First-principles data

[r²SCAN+U] copper oxysulfate (Cu2O(SO4)) [Fddd, no. 70]: compression modulus = 118 GPa
[r2SCAN] InGaS3 [Cc]: compression modulus = 28 GPa